Computed values

Formula  Symmetry  Method  Remark  Highest phonon wavenumber at q = 0 (without LO–TO splitting) [cm^-1]
In5AlP6  P3m1  GFN1-xTB (tight binding)  without LO-TO splitting  376
NiCuAl  Cmcm  r2SCAN  without LO-TO splitting  347